Calculated properties

compound, space group, system, theory, remark, result
BiNiLa, "P6₃/mmc, #194", -, LDA, -, electronic density of states near the Fermi level (within about 0.2 eV) 0.529 states/eV per atom
Gd₂BaSe₃, "P-3m1, #164", constrained to the BaLa₂Se₃ lattice, HSE06, -, electronic density of states near the Fermi level (within about 0.2 eV) 0.370 states/eV per atom; spin polarisation in the vicinity of the Fermi level 11.86 %; largest local spin magnetic moment μ_spin 6.984 μB
Ag₄FeHf₅, "P4/mmm, #123", -, MS-B86bl, -, electronic density of states near the Fermi level (within about 0.2 eV) 0.855 states/eV per atom; spin polarisation in the vicinity of the Fermi level 7.32 %; largest local spin magnetic moment μ_spin 0.963 μB
MgHf5, P-62m, -, LDA (VWN), -, electronic density of states near the Fermi level (within about 0.2 eV) 0.922 states/eV per atom
A15 RhCr₃, -, "(001) biaxial strain, ε = +0.5%", HISS, -, electronic density of states near the Fermi level (within about 0.2 eV) 0.733 states/eV per atom; total energy per atom referenced to zero strain 1.109 meV atom⁻¹; ⟨σ∥⟩ (tension positive) 2.887 GPa
AlCu₃Ni₃Rh, "R3m, #160", -, PBEsol, -, electronic density of states near the Fermi level (within about 0.2 eV) 0.799 states/eV per atom
GaRhHf, "P-62m, #189", -, r2SCAN, doubtful, electronic density of states near the Fermi level (within about 0.2 eV) 0.564 states/eV per atom
Hf6CN2, P-31m, -1% biaxial strain in the (10-10) plane, PBEsol, -, electronic density of states near the Fermi level (within about 0.2 eV) 0.859 states/eV per atom; total energy per atom referenced to zero strain 3.818 meV atom⁻¹; ⟨σ∥⟩ (tension positive) -4.059 GPa
Sn3Ge3Pb2, R3m, -, r2SCAN, -, electronic density of states near the Fermi level (within about 0.2 eV) 0.104 states/eV per atom
Cr2PdTe6, P-31m, at 2 GPa, PBEsol, -, electronic density of states near the Fermi level (within about 0.2 eV) 0.423 states/eV per atom; spin polarisation in the vicinity of the Fermi level 37.40 %; largest local spin magnetic moment μ_spin 2.602 μB; magnetocrystalline anisotropy K per atom (K > 0 for an easy axis) -0.072 meV atom⁻¹; magneto-crystalline anisotropy energy (MAE) per volume (positive values favour an easy axis) -0.491 MJ/m³; mL (most magnetic element) 0.016 μB
LaIr2SnSi, I4mm, -, rMS-RPBEl, -, electronic density of states near the Fermi level (within about 0.2 eV) 0.339 states/eV per atom
RhV, "Cmmm, #65", "(001) biaxial strain, ε = -3%", WC, -, electronic density of states near the Fermi level (within about 0.2 eV) 0.772 states/eV per atom; avg. Fermi velocity vF 2.578 10⁵ m/s
Cd₂GaFe₃, "P4/mmm, #123", -, PBEsol, doubtful, electronic density of states near the Fermi level (within about 0.2 eV) 0.940 states/eV per atom; spin polarisation in the vicinity of the Fermi level -56.42 %
HfSi3C2Ge2, P-4m2, -, WC, -, electronic density of states near the Fermi level (within about 0.2 eV) 0.356 states/eV per atom
NbHf₃C₂Si₂, "P3m1, #156", +4.5% axial strain along [1-100] at fixed cross-section, optB86b-vdW, -, electronic density of states near the Fermi level (within about 0.2 eV) 0.454 states/eV per atom
Al₂CuNi₃, "P3m1, #156", "(11-20) biaxial strain, ε = +2.4%", r2SCAN, -, electronic density of states near the Fermi level (within about 0.2 eV) 0.718 states/eV per atom; ⟨σ∥⟩ (tension positive) 6.864 GPa
PtNb, "R-3m, #166", -, LDA, -, electronic density of states near the Fermi level (within about 0.2 eV) 0.792 states/eV per atom
Zr₅S₄, "I4/m, #87", -, WC, -, electronic density of states near the Fermi level (within about 0.2 eV) 0.732 states/eV per atom
BaPt2P, I41/amd, +1.5% biaxial strain in the (110) plane, HSE06, -, electronic density of states near the Fermi level (within about 0.2 eV) 0.220 states/eV per atom; total energy per atom referenced to zero strain 3.790 meV atom⁻¹; ⟨σ∥⟩ (tension positive) 1.594 GPa
SnTa₄C₂S, "P-6m2, #187", -, MS2, -, electronic density of states near the Fermi level (within about 0.2 eV) 0.372 states/eV per atom
MoCo₃Nb₂, "R-3m, #166", -, r2SCAN, -, electronic density of states near the Fermi level (within about 0.2 eV) 1.006 states/eV per atom
Pt₄FeZr, "F-43m, #216", -, r2SCAN, -, electronic density of states near the Fermi level (within about 0.2 eV) 1.027 states/eV per atom; spin polarisation in the vicinity of the Fermi level -66.12 %; largest local spin magnetic moment μ_spin 3.309 μB
Ni₅Zn, "Cmmm, #65", -1.5% strain applied along the [100] axis, PBEsol, -, electronic density of states near the Fermi level (within about 0.2 eV) 1.258 states/eV per atom; spin polarisation in the vicinity of the Fermi level -57.23 %; largest local spin magnetic moment μ_spin 0.433 μB; total energy per atom referenced to zero strain 1.060 meV atom⁻¹; tension-positive uniaxial stress -2.147 GPa
Ni₂RuInC, "P4/mmm, #123", -, HSE06, -, electronic density of states near the Fermi level (within about 0.2 eV) 0.325 states/eV per atom; shear modulus (VRH average) 90.06 GPa; Hill Young's modulus EH 238.7 GPa; C11 307.3 GPa; C12 205.3 GPa; C13 128.1 GPa
Al₂In₂PAs₃, "Cmmm, #65", pressure: 2 GPa, HSE06, -, electronic density of states near the Fermi level (within about 0.2 eV) 0.372 states/eV per atom
SnZnTa₄C₂, "P-6m2, #187", constrained to the Ta₄ZnGaC₂ lattice, mBEEF, -, electronic density of states near the Fermi level (within about 0.2 eV) 0.502 states/eV per atom
Al₆Ga₂Ru, "P-62m, #189", -, HSE06, -, electronic density of states near the Fermi level (within about 0.2 eV) 0.215 states/eV per atom
BiIn₂S, "R-3m, #166", -, PBEsol, -, electronic density of states near the Fermi level (within about 0.2 eV) 0.530 states/eV per atom
CoHfC₂, "P4/nmm, #129", -, HSE06, -, electronic density of states near the Fermi level (within about 0.2 eV) 0.292 states/eV per atom
eta-AuSn4, Ccce, +4.5% shear strain between [010] and [001], r2SCAN, -, electronic density of states near the Fermi level (within about 0.2 eV) 0.415 states/eV per atom; shearing stress (τ) 0.398 GPa
hexagonal Pd₂Si, -, -, MS-B86bl, -, electronic density of states near the Fermi level (within about 0.2 eV) 0.193 states/eV per atom
trigonal BaSi2, P-3m1, -2% uniaxial strain along [1-100], PBEsol, -, electronic density of states near the Fermi level (within about 0.2 eV) 0.355 states/eV per atom; avg. Fermi velocity vF 5.953 10⁵ m/s; total energy per atom referenced to zero strain 2.973 meV atom⁻¹; tension-positive uniaxial stress -1.839 GPa